trigonal Al4 S1 Se3 (P3m1), neutral S vacancy defect, 32-atom cell, μ$_i$ = μ$_i$(pure element); PBE+D3(BJ); energy of formation 4.02 eV
KNbO3 (Amm2), neutral O vacancy (site 2 of 2), under -1% of biaxial strain in the (100) plane, 30-atom cell, from the pure elements; DFT (PBEsol); energy of formation 5.33 eV
fcc Li, neutral native Li interstitial, 36-atom cell, μ$_i$ = μ$_i$(pure element); DFT (r2SCAN); energy of formation 0.74 eV
rhombohedral Ag1 In2 Li2 (R3m), neutral Li-on-Ag antisite, 35-atom cell, μ$_i$ = μ$_i$(pure element); DFT (r2SCAN); energy of formation -0.48 eV